DFT results

r²SCAN gives CsBS2 (I4/mcm) (spin-unpolarized) a volume of 33.5 Å³ per atom.